r2SCAN gives an O atom (bonded to 2 In and 1 Zn; to 3 In and 1 Zn without the defect; 1.89 Å from the defect) at interstitial H (charge +1; as a hydroxyl; nearest metals Zn at 2.5 Å, Zn at 2.5 Å, In at 2.6 Å, In at 2.8 Å and In at 3.1 Å) in amorphous InGaZnO4 (remark: not checked against measurements; a learned potential made the glass; includes a lasting rearrangement of the glass; without the cell's charged background, about 0.2 eV higher per unit of positive charge; with the core hole its sign may differ) an initial-state O 1s core-level binding energy shift relative to the O average in the defect-free film of -0.01 eV and an O 1s binding energy shift in the initial-state approximation, relative to the same atom without the defect of 0.20 eV.